TiSi2 [Fddd], free-standing 0.56 nm diameter [001] nanowire, with a the shortest axis and c the longest, 15 atoms per repeat, as Ti5Si10 / r2SCAN (remark: partly reconstructed from the ideal cut; magnetic here, unlike the bulk, perhaps spuriously) / N(E_F) (with broadening, E_F within the gap): 0.0263 states/(eV atom)
acetic acid adsorbed on bare α-Al2O3(0001), undissociated, 0.73 molecules/nm² / r2SCAN+rVV10 (remark: at best metastable, as a reacted form is lower in r2SCAN+rVV10) / net atoms-in-molecules (Bader) charge on the adsorbate: 0.01 e / VL shift upon adsorption: -0.76 eV